First-principles data

| crystal | symmetry | system | theory | remark | result |
|---|---|---|---|---|---|
| cubic yttrium oxide | - | substitutional zirconium on the yttrium site (Zr_Y), Y site, CN = 6 (O), d_avg = 2.28 Å, M = 1 μB (q = 0), 0 μB (q = -1), metastable at q = 0 | DD-r2SCAN | such values missed their lab check | vertical defect-to-conduction-band transition energy, initial charge -1 1.93 eV |
| cubic indium oxide | - | substitutional cadmium on the indium site (Cd_In), In site with O coordination number 6 and average bond distance 2.19 Å, supercell moment 1 μB for charge 0, 0 μB for charge -1 | r2SCAN meta-GGA | the host also self-traps holes; such energies were too low in their lab check | vertical photoionization energy for hole emission from charge state 0 1.09 eV |
| rutile (titanium dioxide) | - | substitutional tantalum on the titanium site (Ta_Ti), total magnetization (μB): 0 for q = +1, 1 for q = 0 | HSE06 hybrid DFT | depends on the cell's size; such energies were too low in their lab check | vertical defect-to-conduction-band transition energy, initial charge 0 1.18 eV |
| α-alumina | - | substitutional tellurium on the oxygen site (Te_O), total magnetization (μB): 0 for q = 0, 1 for q = -1 | DD-r2SCAN | one charge is never the lowest (negative U); such values missed their lab check | vertical defect-to-conduction-band transition energy, initial charge -1 3.85 eV; vertical emission energy for recombination of a valence band hole with the defect in charge state -1 6.30 eV |
| BN | F-43m | vacancy of N, net spin 1 μB at charge 0 and 0 μB at charge -1 | HISS | a lower electronic state was found; such values missed their lab check | vertical defect-to-conduction-band transition energy, initial charge -1 3.32 eV; vertical emission energy for recombination of a valence band hole with the defect in charge state -1 3.33 eV |
| ordered Hf0.5Zr0.5O2 | Pc | substitutional sulfur on the oxygen site (S_O), O position, neighbour shell 2 Hf + 2 Zr averaging 2.19 Å, spin moment 1 μB at q = +5, 0 μB at q = +4, metastable at q = +5 | r2SCAN meta-GGA | it has rearranged away from the named sites; one charge is never the lowest (negative U); an unsure charge correction; one charge would lose its carrier to a band; a lower structure may be missing; the host also self-traps holes; such energies were too low in their lab check | vertical photoionization energy for hole emission from charge state +5 0.36 eV |
| monoclinic zirconia | P21/c | substitutional silver on the zirconium site (Ag_Zr), total magnetization (μB): 1 for q = 0, 0 for q = -1 | HSE06 hybrid DFT | one charge is never the lowest (negative U); the same atoms are lower as another defect; the host also self-traps holes; such energies were too low in their lab check | vertical photoionization energy for hole emission from charge state 0 2.57 eV |
| wurtzite aluminum nitride | P63mc | substitutional sulfur on the nitrogen site (S_N), total magnetization (μB): 0 for q = +1, 1 for q = 0 | HSE06 hybrid DFT | such energies were too low in their lab check | vertical defect-to-conduction-band transition energy, initial charge 0 1.70 eV; vertical emission energy for recombination of a valence band hole with the defect in charge state 0 3.89 eV |
| rocksalt magnesium oxide | - | substitutional iron on the magnesium site (Fe_Mg), total magnetization (μB): 4 for q = 0, 3 for q = -1 | HISS | such values missed their lab check | vertical defect-to-conduction-band transition energy, initial charge -1 2.44 eV; vertical emission energy for recombination of a valence band hole with the defect in charge state -1 5.37 eV |
| diamond (carbon) | - | boron-hydrogen pair (B_C–H_i), total magnetization (μB): 0 for q = 0, 1 for q = -1 | r2SCAN meta-GGA | the pair isn't bound at some charges; such energies were too low in their lab check | vertical defect-to-conduction-band transition energy, initial charge -1 2.28 eV; vertical emission energy for recombination of a valence band hole with the defect in charge state -1 2.08 eV |
| monoclinic hafnium oxide | P21/c | vacancy-hydrogen pair (V_O–H_i), O site, CN = 3 (Hf), d_avg = 2.08 Å, M = 1 μB (q = +2), 0 μB (q = +1), metastable at q = +2 | DD-r2SCAN | one charge is never the lowest (negative U); the pair isn't bound at some charges; the host also self-traps holes; such values missed their lab check | vertical photoionization energy for hole emission from charge state +2 1.87 eV |
| diamond-cubic germanium | Fd-3m | gallium-sulfur pair (Ga_Ge–S_Ge), total magnetization (μB): 1 for q = 0, 0 for q = -1 | HSE06 hybrid DFT | it has rearranged away from the named sites; such energies were too low in their lab check | vertical defect-to-conduction-band transition energy, initial charge -1 0.76 eV |